Formula & Symmetry & Case & Functional & Remark & Result \\
\hline
tetragonal TiBaO$_3$ & P4mm & Cl replacing O, crystallographic site 1b, atomic coordinates (0.5, 0.5, 0.04) & r²SCAN with HSE06 band edges & further charges may be stable; By its imaginary polar vibration the perfect crystal would distort at 0 K, and these numbers are for the undistorted form & transition level above valence band (+1/0) 3.31 eV; transition level below conduction band (+1/0) 0.00 eV \\
Mn$_2$CaSi$_2$ & I4/mmm & - & r²SCAN + SOC & - & orbital moments (spins along c, Mn) 0.011 μB; orbital moments (spins along a, Mn) 0.013 μB \\
CuF$_3$ & P6$_3$22 & - & DFT (r2SCAN) & - & rms displacement along one axis at 298 K (Cu) 0.065 Å; rms displacement along one axis at 298 K (F) 0.089 Å \\
BeHgCsF$_6$ & C2 & - & DFT (r2SCAN) & - & quadrupole coupling size (Hg) 95.9 MHz; highest NQR line (Hg) 48.8 MHz \\
Au$_2$CuF$_8$ & P2$_1$/c & neutral Au vacancy, at the Au-rich extreme & DFT (r2SCAN) & - & unrelaxed formation energy 6.53 eV \\
Y2RhPtGa4 & Amm2 & - & DFT (r2SCAN) & - & field gradient Vzz (Pt) 15.2 ×10²¹ V/m²; field gradient's asymmetry (Pt) 0.31 \\
PbRbPS$_4$ & P2$_1$2$_1$2$_1$ & temp. 300 K & r²SCAN+rVV10 & - & lattice thermal conductivity (a) 0.35 W/(m K); lattice thermal conductivity (b) 0.60 W/(m K); lattice thermal conductivity (c) 0.27 W/(m K) \\
Rh$_3$HfB & Pm-3m & valence-band holes & HSE06 + SOC & - & Seebeck coefficient at 600 K (doping 1e+18 per cm³) -23 μV/K; Seebeck coefficient at 600 K (doping 1e+19 per cm³) 4 μV/K; Seebeck coefficient at 600 K (doping 1e+20 per cm³) 193 μV/K; Seebeck coefficient at 600 K (doping 1e+21 per cm³) 129 μV/K \\
SnMg$_2$SiP$_4$ & I-4 & Mg on the Sn site & hybrid DFT (HSE06) & further charges may be stable & transition level above valence band (-1/-2) 0.88 eV; transition level below conduction band (-1/-2) 1.46 eV \\
HgCd2O3 & R-3m & F on O's site, site 3b at 0 0 0.5, in equilibrium with the phases into which the crystal would decompose & r²SCAN with HSE06 band edges & further charges may be stable & formation energy with Fermi level at valence band top (charge 0) -0.01 eV \\
amorphous La2Si2O7 & - & interstitial Ag, mean over sites & hybrid DFT (HSE06) & this method failed its lab check; a learned potential made the glass & effective correlation energy U (charge +1) 3.60 eV; effective correlation energy U (charge 0) -0.45 eV \\
C30H30HgN4 & P-1 & - & r²SCAN+rVV10 & - & field gradient Vzz (Hg) -116 ×10²¹ V/m²; field gradient's asymmetry (Hg) 0.17; quadrupole coupling size (Hg) 1087 MHz; highest NQR line (Hg) 546 MHz \\
K$_8$I$_3$Br$_4$ & C2/m & - & r²SCAN+rVV10 & - & volume 41.4 Å³/atom \\
AlCuSeS & I2$_1$2$_1$2$_1$ & - & DFT (r2SCAN) & - & hole polaron mass 1.3 m_e \\
rutile TiO$_2$ & - & H replacing O & DD-RSH-CAM & further charges may be stable & classical barrier to nonradiative capture (hole capture at charge 0) 1.10 eV \\
FeMgRb$_2$H$_6$ & P-3m1 & temp. 300 K & DFT (r2SCAN) & - & heat capacity weighted anharmonic linewidth percent of frequency 2.2 \\
NiSrN & P4/mmm & - & DFT (r2SCAN) & - & calculated band gap 0.00 eV \\
Sc$_7$PtBr$_{12}$ & R-3 & - & r²SCAN+rVV10 shifted to the HSE06 gap & - & direct absorption at 589 nm 15 per μm \\
In$_4$Ir$_5$Fe & P4/mmm & - & r²SCAN + SOC & - & magnetic anisotropy constant 0.88 MJ/m³; magnetic anisotropy energy 0.89 meV per magnetic atom \\
orthorhombic GeSe & - & - & HSE06 + SOC & - & undoped Seebeck coefficient (a, 600 K) -807 μV/K; undoped Seebeck coefficient (b, 600 K) -297 μV/K; undoped Seebeck coefficient (c, 600 K) -449 μV/K \\
AuGdSrSe$_3$ & Cmcm & - & r²SCAN+rVV10 & - & field gradient Vzz (Au) 9.81 ×10²¹ V/m²; field gradient's asymmetry (Au) 0.85; quadrupole coupling size (Au) 130 MHz; highest NQR line (Au) 72.3 MHz \\
CuIrSiS4 & Imma & 193Ir Mössbauer spectrum & DFT (r2SCAN) & - & quadrupole splitting (Ir) -1.37 mm/s; field gradient Vzz (Ir) -8.53 ×10²¹ V/m²; field gradient's asymmetry (Ir) 0.52 \\
Fe5CoSi2 & P-4m2 & - & r²SCAN + SOC & - & magnetic anisotropy constant -0.052 MJ/m³; magnetic anisotropy energy -0.0048 meV per magnetic atom \\
Ru$_4$WV$_5$ & P4/mmm & - & r²SCAN + SOC & - & magnetic anisotropy constant 0.025 MJ/m³; magnetic anisotropy energy 0.0072 meV per magnetic atom \\
CrSrSi$_4$O$_{10}$ & P4/ncc & temp. 300 K & r²SCAN+U & - & lattice thermal conductivity 1.8 W/(m K); isotopically pure lattice thermal conductivity 1.8 W/(m K); lattice thermal conductivity in 100 nm grains 1.7 W/(m K); lattice thermal diffusivity 0.91 mm²/s; heat capacity weighted anharmonic linewidth percent of frequency 3.4 \\
Ge0.938Pd0.062S & Pnma & random alloy & r²SCAN+rVV10 & The cell didn't keep the structure that is given, since its layers have bonded to each other (one Pd-S contact between them has closed from 3.23 to 2.46 Å), so its values are those of a distorted form & mean lengths of the given structures bonds (Ge–S) 2.43 Å; mean lengths of the given structures bonds (Pd–S) 2.36 Å \\
Fe3Au2 & I4/mmm & 197Au Mössbauer spectrum & DFT (r2SCAN) & - & quadrupole splitting (Au) -0.57 mm/s; field gradient Vzz (Au) -5.34 ×10²¹ V/m²; field gradient's asymmetry (Au) 0.11 \\
amorphous Si$_2$N$_2$O & - & Ag replacing Si, E$_F$ = E$_{VBM}$, μ_Ag = E(fcc Ag), μ_Si = E(elemental Si), energies per atom, average over sites & DFT (r2SCAN) & the same calculation in HSE06 failed its lab check in oxides; a learned potential made the glass & formation energy (charge -1) 9.38 eV; formation energy (charge -2) 11.35 eV \\
In$_2$Ba$_3$As$_4$ & C2/m & - & r²SCAN+rVV10 & - & rms displacement at 298 K (In, c) 0.105 Å \\
PtIr$_2$Ca$_8$ & Cm & 193Ir Mössbauer parameters & DFT (r2SCAN) & - & quadrupole splitting (Ir) -1.76 mm/s; field gradient Vzz (Ir) -11.3 ×10²¹ V/m²; field gradient's asymmetry (Ir) 0.18 \\
Al$_3$Au$_2$IrZr$_2$Hf & Amm2 & - & DFT (r2SCAN) & - & field gradient Vzz (Au) -9.94 ×10²¹ V/m²; field gradient's asymmetry (Au) 0.28; quadrupole coupling size (Au) 131 MHz; highest NQR line (Au) 66.6 MHz \\
ZnTe & P6$_4$22 & - & HSE06 + SOC & - & undoped carriers of each sign (600 K) 9e+13 per cm³ \\